Computed values

| compound | symmetry | case | method | remark | result |
|---|---|---|---|---|---|
| Pt on Si's site near the interface of pseudomorphic Si0.75Ge0.25 on Si(001) | - | 2.1 Å deep in Si$_{0.75}$Ge$_{0.25}$, measured from interface 1, 4-fold coordinated by Si | HSE06 | one site in one model; this method missed its lab check | a$_{iso}$ (195Pt, atom with the most spin, q = +1) -317.6 MHz |
| cubic NTi | Fm$\bar{3}$m | Cd diffusion by exchange with a vacancy, on the N sublattice, in a pair with one N vacancy | PBEsol on r²SCAN geometries | the same calculation in r2SCAN missed its lab check | extrinsic diffusion activation energy (fixed vacancy concentration) 3.20 eV |
| the aqueous cleavage of the Ge-H bond of GeH2(GeH3)-H (a cluster model of germanium) by acid hydrolysis with H3O⁺ | - | 3 further explicit waters, etchant at 1 mol/L, direct path with no adduct | ωB97M-V/SMD//B3LYP-D4 | this method missed its lab check; ωB97M-V's barriers for Ge and SiGe are far above those from measured etch rates | largest free energy barrier at 25 °C measured from the reactants or any preceding minimum 144.1 kJ mol⁻¹; log10 of the Eyring rate constant per bond (s⁻¹) at 25 °C and 1 M etchant -12.5; log10 of the dilute-limit bimolecular TST rate constant per bond in M⁻¹ s⁻¹ at 25 °C -12.5 |
| monoclinic O$_{2}$Zr | P2$_{1}$/c | Sr–C defect pair (Sr$_\text{Zr}$–C$_\text{O}$), charge -1, spin 1/2, on the O site with 3 Zr at a mean 2.09 Å, about C1 symmetry, nucleus: Zr with 7 O at 2.05 to 2.27 Å, 3.13 Å from the atom with the most spin | HSE06 | the sign means little, as η is near 1 | e²qQ/h (⁹¹Zr) -24.5 MHz; asymmetry of the EFG tensor 0.92 |
| OH⁻-mediated In–As bond scission in the InAs model cluster In(OH)$_{2}$(H$_{2}$O)-AsH$_{2}$ in water | - | extra explicit H2O: 2, etchant: 1 mol/L, reaction type: hydrolysis | ωB97M-V/SMD//B3LYP-D4 | this method missed its lab check; includes the metal's uptake of water; the metal may hold too few waters | electronic energy ΔE of the prereaction complex referenced to the free reactants -112.2 kJ mol⁻¹; electronic energy of the intermediate relative to the separated reactants (with the bond broken and no new group other than water on the metal) -10.2 kJ/mol; second-step (H transfer) transition-state electronic energy relative to the reactants at infinite separation 14.5 kJ mol⁻¹; electronic energy of the product complex relative to the isolated reactants -49.7 kJ mol⁻¹ |
| amorphous In-Zn oxide (In:Zn = 1:1) | - | O atom (bonded to 1 In and 2 Zn; 2.68 Å from the defect) at an O vacancy (charge +2; the missing O was bonded to 4 In; nearest metals In at 1.7 Å, In at 2.5 Å, In at 2.7 Å, In at 2.7 Å and Zn at 3.5 Å) | r²SCAN | not checked against measurements; a learned potential made the glass; the structure isn't a minimum in HSE06; without the cell's charged background, about 0.2 eV higher per unit of positive charge; with the core hole its sign may differ | initial-state O 1s core-level shift (CLS) from the mean O binding energy in the defect-free film 0.10 eV; O 1s binding energy shift in the initial-state approximation, relative to the same atom without the defect 0.50 eV |
| w-AlN | - | Cd dopant on an Al site (Cd$_\text{Al}$), charge 0, spin 1/2, about C3v symmetry, nucleus: N with 4 Al at 1.91 to 1.92 Å, 5.22 Å from the atom with the most spin | PBEsol on HSE06 geometries | - | a$_{iso}$(¹⁴N) 2.36 MHz; axial part b of the ¹⁴N hyperfine interaction (A∥ = a$_{iso}$ + 2b) 0.80 MHz; ¹⁴N NQCC 0.17 MHz; ∫(ρ↑ − ρ↓) dV over the atom's Voronoi cell 0.016 electrons |
| CH$_{3}$N(CH)CH$_{3}$ on the mixed aluminum/ruthenium-terminated RuAl (110) surface | - | - | r²SCAN+rVV10//rev-vdW-DF2 | the same calculation in rev-vdW-DF2 missed its lab check; the slab's lower magnetic state isn't used | formation energy (gas-phase references: CH$_{4}$, NH$_{3}$, H$_{2}$) 2.49 eV |
| Hdmap adsorbed on Al/Cu-terminated θ-CuAl2(101) | - | Hdmap: 1-dimethylamino-2-propanol | r²SCAN+rVV10//rev-vdW-DF2 | the same calculation in rev-vdW-DF2 missed its lab check | adsorption energy, with more negative values meaning stronger binding -1.63 eV; formation energy relative to CH$_{4}$(g), H$_{2}$O(g), NH$_{3}$(g) and H$_{2}$(g) 3.45 eV |
| InAlP$_{2}$ (P-4m2) with 6.25% C substitution for P (1.4×10²¹ cm⁻³) | - | periodically doped ordered alloy, neutral impurities, r2SCAN cell parameters from before doping, excluding SOC | TASK on r²SCAN geometries | not checked against measurements; the band edge that is followed isn't the host's outermost in this method | calculated undoped band-gap energy E$_{g0}$ 2.575 eV |
| bare Pt(111) surface | - | band of the symmetric Pt-O stretch of O bonded to three Pt (mixed with the Pt-O stretch of O bonded to Pt and Ru; one mode per cell) at the reacting site after the step RuO4 → RuO3* + O*, 1.1 nm² surface cell | r²SCAN+rVV10 | not checked against measurements; the product may have lower forms | integrated IR absorption intensity per cell, polarised along the surface normal 0.1 km/mol |
| diffusion of the interstitial C along the (101) twin boundary in MnP-type NiSi | - | - | PBEsol | not checked against measurements; some host atoms leave their sites in the lowest form | defect formation energy at the boundary minus that of the same defect in bulk NiSi -1.34 eV |
| amorphous In-Ga-O with In:Ga = 1:5 | - | O atom (bonded to 1 In and 2 Ga; 2.82 Å from the defect) at interstitial H (charge +1; as a hydroxyl; nearest metals Ga at 2.4 Å, Ga at 2.5 Å, Ga at 2.9 Å, In at 3.0 Å and Ga at 3.1 Å) | HSE06 on r²SCAN geometries | such values missed their lab check; a learned potential made the glass; includes a lasting rearrangement of the glass | ¹⁷O quadrupolar coupling constant C_Q 4.26 MHz |
| HfO$_{4}$Zr | Pc | Sc–Sc defect pair (Sc$_\text{Hf}$–Sc$_\text{Hf}$), polar orthorhombic phase, Hf and Zr in alternate (001) planes, charge -1, spin 1/2, about C1 symmetry, nucleus: O with 2 Sc at 2.15 to 2.25 Å and 1 Zr at 2.25 Å, with the most spin | PBEsol on HSE06 geometries | this charge is never the stable one | ¹⁷O hyperfine coupling (A$_{xx}$ + A$_{yy}$ + A$_{zz}$)/3 -22.5 MHz; ¹⁷O anisotropic HFCC A$_{aniso}$ (A∥ = A$_{iso}$ + 2A_aniso) -86.5 MHz; electric quadrupole interaction constant eQV_zz/h of O-17 -9.25 MHz; ∫(ρ↑ − ρ↓) dV over the atom's Voronoi cell 0.591 electrons |
| glassy Al$_{3}$O$_{3}$N | - | reaction Al-N + H2 → Al-H + H-N of one molecule with one Al-N bond, minimum over the sampled bonds of this type | r²SCAN+rVV10 | barely checked against measurements; a learned potential made the glass; probably about 0.2 eV too low, to judge by coupled cluster on molecules; the search is unsure in glasses with a metal | transition state energy E$_{TS}$ (referenced to the free gas and pristine glass) 1.23 eV |
| atomic H adsorbed on Al/Ni-terminated NiAl(110) precovered with 3.0 Me-amd per nm² | - | 1.64 nm² cell, Me-amd: N,N'-dimethylacetamidinate | optB88-vdW//rev-vdW-DF2 | the same calculation in rev-vdW-DF2 missed its lab check on clean surfaces; the clean surface's cell may differ in width | shift in adsorption energy vs. the clean surface (positive if weaker) -0.12 eV |